DFT results

Crystal  Symmetry  Method  Remark  E_mix (ref. CdS and HgS, both Fm-3m) [meV atom⁻¹]
Cd₃HgS₄  Pm-3m, no. 221  PBEsol  doubtful: the cell and its end members may not have kept one structure  4.170